Formula & Case & Method & Remark & Weakening of adsorption relative to the clean surface (positive if weaker) [eV] \\
\hline
SiH2CH3 adsorbed on Ni/Si-terminated NiSi(111) precovered with 1.9 (Cp) per nm² & 1.54 nm² cell & r2SCAN+rVV10//rev-vdW-DF2 & the same calculation in rev-vdW-DF2 missed its lab check on clean surfaces; the clean surface's cell may differ in width & 0.02 \\
(CH3)2NNH2 adsorbed on Ru(0001) precovered with 1.9 (MeCp) per nm² & 1.59 nm² cell & RPBE//rev-vdW-DF2 & the same calculation in rev-vdW-DF2 missed its lab check on clean surfaces; the clean surface's cell may differ in width & 0.68 \\
SiH4 adsorbed on the PF3-precovered (4.3 nm⁻²), Co/Si-terminated CoSi(100) surface & 1.17 nm² cell & optB88-vdW//rev-vdW-DF2 & the same calculation in rev-vdW-DF2 missed its lab check on clean surfaces; it may split as it lands & -0.06 \\
CH3CH2I adsorbed on the Ir(111) surface with 1.9 preadsorbed Cp ligands per nm² & 1.61 nm² cell & RPBE//rev-vdW-DF2 & the same calculation in rev-vdW-DF2 missed its lab check on clean surfaces; the layer has a lower arrangement that the search missed; the clean surface's cell may differ in width & 0.32 \\
NH3(ads) on Rh(111) at a preadsorbed hfac coverage of 1.3 nm⁻² & 1.57 nm² cell, hfac: hexafluoroacetylacetonate & r2SCAN+rVV10//rev-vdW-DF2 & the same calculation in rev-vdW-DF2 missed its lab check on clean surfaces; the slab's lower magnetic state isn't used; the clean surface's cell may differ in width & -0.54 \\
SiH2I2 on Si-terminated CoSi2(111) with 1.3 iPr-amd nm⁻² preadsorbed & 1.49 nm² cell, iPr-amd: N,N'-diisopropylacetamidinate & r2SCAN+rVV10//rev-vdW-DF2 & the same calculation in rev-vdW-DF2 missed its lab check on clean surfaces; the clean surface's cell may differ in width & 0.00 \\
SiH3SiHSiH3/TaSi2(10-12) (Si termination, CH3 precoverage 7.9 nm⁻²) & 1.53 nm² cell & r2SCAN+rVV10//rev-vdW-DF2 & the same calculation in rev-vdW-DF2 missed its lab check on clean surfaces; the surface itself rearranges; the layer rearranges into a higher form than its reference, and a lower one may exist; an adsorbed state may be short-lived; an adsorbate has partly split; the layer has a lower arrangement that the search missed & 1.49 \\
H2 adsorbed on Mo(321) precovered with 3.0 (CH3)3CN per nm² & 1.67 nm² cell & optB88-vdW//rev-vdW-DF2 & the same calculation in rev-vdW-DF2 missed its lab check on clean surfaces; the layer rearranges into a higher form than its reference, and a lower one may exist; an adsorbed state may be short-lived; it may split as it lands; the layer has a lower arrangement that the search missed; the search may have missed a lower arrangement of the layer; the clean surface's cell may differ in width & 0.25 \\
AlH3(N(CH3)3) adsorbed on Al/Sc-terminated Al3Sc(111) precovered with 3.0 (Cp) per nm² & 2.03 nm² cell & RPBE//rev-vdW-DF2 & the same calculation in rev-vdW-DF2 missed its lab check on clean surfaces; the surface itself rearranges; an adsorbed state may be short-lived; it may split as it lands; may include a further rebuilding of the surface; the clean surface's cell may differ in width & 0.68 \\
MoCl5/Mo3Si(110) (Si termination, N(CH3)2 precoverage 3.0 nm⁻²) & 1.35 nm² cell & RPBE//rev-vdW-DF2 & the same calculation in rev-vdW-DF2 missed its lab check on clean surfaces; the layer rearranges into a higher form than its reference, and a lower one may exist; it may split as it lands & 1.43 \\
SiHCl3 on the Si-terminated RhSi(011) surface (MnP type, axes b < a < c) with a precoverage of 7.6 Cl per nm² & 1.58 nm² cell & rev-vdW-DF2 & this method missed its lab check on clean surfaces; it binds differently on the clean surface & 0.17 \\